reaction Ru(dmpd)2* + H* → Ru(dmpd)* + Hdmpd* on Ru(0001) precovered with 5.0 H per nm², 1.59 nm² cell, Hdmpd: 2,4-dimethyl-1,3-pentadiene, dmpd: 2,4-dimethylpentadienyl | rev-vdW-DF2 (remark: this method missed its lab check on clean surfaces' barriers; the search may have missed a lower arrangement of the layer; the barrier may be too low, as DFT didn't follow the whole path; DFT didn't follow the whole path) | activation barrier from the separately adsorbed reactants 0.90 eV
reaction Rh(cod)(Cp)* + H* → Rh(cod)* + CpH* on Rh(111), cod: 1,5-cyclooctadiene | r2SCAN+rVV10//rev-vdW-DF2 (remark: the same calculation in rev-vdW-DF2 missed its lab check; the path may rise further; only an estimate, as no saddle converged; the slab's lower magnetic state isn't used) | activation barrier from the separately adsorbed reactants 1.06 eV
the reaction Mo((CH3)3CN)2* + O* → Mo(CH3C(CH2)(CH3)N)((CH3)3CN)* + OH* on Mo(321) | r2SCAN+rVV10//rev-vdW-DF2 (remark: the same calculation in rev-vdW-DF2 missed its lab check) | activation barrier from the separately adsorbed reactants 1.19 eV